Computed values

MACE-MPA-0 (machine-learned potential) run on Mo2Fe3Co2Ni3 in Pc, 2 + 2 superlattice finished: atomic volume = 11.8 Å³ per atom
DFT (PBEsol) run on ordered LaCoSi1.5Ge1.5 in Pmn2_1, 2/2 superlattice finished: atomic volume = 17.2 Å³ per atom
r2SCAN meta-GGA run on Na2TiCrSe4 in P2/m finished: magnetization M = 0.50 μB/atom
WC run on Al2Te3 in I41md finished: mh* (harmonic average over directions) = 0.369 m_e
PET-MAD-S 1.6 (machine-learned potential) run on ZrTaV4 in F-43m, 1/1 superlattice finished: enthalpy of formation = -0.01 eV per atom
DFT (PBEsol) run on K2AlRhSeS3 in Cm, 1/1 superlattice finished: calculated band gap = 1.22 eV
BEEF-vdW run on Ti6WIr5 in Cmmm (remark: doubtful: it includes the strain energy of another functional's geometry) finished: enthalpy of formation = -0.74 eV per atom
r2SCAN meta-GGA run on NbMnFe in Imma finished: unit cell dimension a = 4.672 Å, b-axis lattice constant = 4.851 Å, c = 6.712 Å, ρ = 8.895 g/cm³, average nearest-neighbor distance = 2.490 Å, avg. distance from Nb to its 16 NNs = 2.820 Å
SOGGA11-X run on Ca2ZrSiO6 in P4/mmm, 2/2 superlattice finished: calculated band gap = 7.46 eV
HSE12 run on MnCoFe6Pd2Ni2 in Pm, 1/1 superlattice finished: magnetization M = 2.21 μB/atom
r²SCAN+rVV10 run on ordered Mg2.5Cd2.5Y in Pmmm, 1/1 superlattice finished: calculated band gap = 0.00 eV
DFT (PBEsol) run on TaMoVCrC2 in Pm, 1 + 1 superlattice finished: DOS within ~0.4 eV of EF = 0.657 states/eV per atom
r2SCAN meta-GGA run on Lu2SbBi in R-3m finished: enthalpy of formation = -1.07 eV per atom
DFT (PBEsol) run on CsCl-type IrAl finished: atomic volume = 13.4 Å³ per atom
DFT-LDA run on Ba3STe2 in P-3m1 (remark: doubtful: it includes the strain energy of another functional's geometry) finished: enthalpy of formation = -1.90 eV per atom
r²SCAN+rVV10 run on ordered SnZnTe0.5S0.5Se in P3m1, 2/2 superlattice finished: enthalpy of formation = -0.43 eV per atom